DFT results

UCo2Si2 (I4/mmm), (001) surface | RPBE | ΔE_N (RPBE) -1.53 eV | ΔE_O (RPBE) -2.10 eV | difference in energy of adsorption (N minus O) at the GGA-RPBE level 0.57 eV
CeZnPO (R-3m), (0001) facet | RPBE | ΔE_N (RPBE) 1.90 eV
CdIn2GeAs4 (I-4), (102) surface | RPBE | ΔE_N (RPBE) 1.81 eV
Y3Sb2Se (Immm) | RPBE | ΔE_N (RPBE) 0.52 eV
Mn2Fe3Al4 (P-3m1), (10-13) facet | RPBE | ΔE_N (RPBE) -0.59 eV
Na5Hg2 (Ibam) | RPBE (remark: relaxed again to a volume 14% larger than its try's) | ΔE_N (RPBE) 1.87 eV
Gd3InO (Pm-3m), (100) facet | RPBE | ΔE_N (RPBE) -2.55 eV
gamma2-Mn5Al8, (10-11) facet | RPBE | ΔE_N (RPBE) -1.17 eV
ScTi3N4 (Cmmm), (201) facet | RPBE | ΔE_N (RPBE) 1.25 eV
Sc2Ta2C3 (C2/m), (31-1) surface | RPBE | ΔE_N (RPBE) -2.42 eV
Sc3Fe4Ge4 (Immm), (011) facet, slab: large | RPBE | ΔE_N (RPBE) -0.33 eV
TmPdSn (Pnma), (101) facet | RPBE | ΔE_N (RPBE) -0.56 eV
Pb3O2Br2 (C2/m), (001) facet | RPBE | ΔE_N (RPBE) 3.96 eV
InTi3N2 (P63/mmc), (10-10) surface | RPBE | ΔE_N (RPBE) -0.97 eV
Th4AlGe (I422) | RPBE (remark: −2.14 eV on another face) | ΔE_N (RPBE) -2.55 eV
Ti2AlGe3 (Amm2), (001) surface | RPBE | ΔE_N (RPBE) -0.02 eV
LaSnO (P4/nmm), (102) surface | RPBE | ΔE_N (RPBE) 0.31 eV
Y5SnSe5 (C2/m), (010) surface | RPBE | ΔE_N (RPBE) 0.37 eV
β′-CuZn, (110) facet | RPBE (remark: relaxed again to a volume 9% larger than its try's) | ΔE_N (RPBE) 1.22 eV
LaCoIn4 (Cmcm), (112) facet | RPBE | ΔE_N (RPBE) -0.57 eV
Fe21Al2B6 (Fm-3m), (111) facet | RPBE | ΔE_N (RPBE) -0.89 eV
Ca4AuZn3 (P4/mmm) | RPBE (remark: relaxed again to a volume 8% larger than its try's) | ΔE_N (RPBE) -0.52 eV
CoNiAl2 (P4/mmm), (102) facet | RPBE | ΔE_N (RPBE) 0.02 eV
Sr2LaAu3 (Cmmm), (010) facet | RPBE | ΔE_N (RPBE) 0.40 eV